First-principles data

Task: estimate the PET-MAD-S 1.6 (machine-learned potential) result for orthorhombic TiO$_2$ (010) (Pnma) (film 7.4 angstroms in thickness).
Answer: surface formation energy 0.61 J/m2
Experimentally, TiO2 (rutile, P42/mnm) has a mean surface energy of 2.2 J/m² (surface enthalpy).

Q: What does LDA give for monoclinic PdPt$_2$Co$_3$O$_6$ (010) (C2/m) (film 12.7 angstroms in thickness) (remark: doubtful: it includes the strain energy of another functional's geometry)?
A: The surface formation energy is 2.20 J/m2.

Task: estimate the GGA-PBE result for orthorhombic ordered NiGe$_{0.5}$Si$_{0.5}$ (010) (Pmn2$_1$) (film 10.7 angstroms in thickness).
Answer: surface formation energy 1.63 J/m2

Task: estimate the revPBE result for δ-HfN (001) (film 6.8 angstroms in thickness) (remark: doubtful: it includes the strain energy of another functional's geometry).
Answer: surface formation energy 1.29 J/m2